Computed values

* dissociation of adsorbed CoH(PF3)4 into adsorbed CoH(PF3)3 and PF3 on the Co/Si-terminated CoSi(100) surface bearing 5.1 CH3 per nm², slab area 1.56 × 10⁻¹⁴ cm² per cell: harmonic transition-state theory on rev-vdW-DF2 (remark: this method missed its lab check on clean surfaces' barriers; it may split as it lands; only an estimate, as no saddle converged; may be too fast, as any rise to the separated fragments isn't counted) log10 of the forward rate constant in s⁻¹ at 200 °C -2.3, log10 of the forward rate constant in s⁻¹ at 300 °C 0.1, log10 of the forward rate constant in s⁻¹ at 400 °C 1.7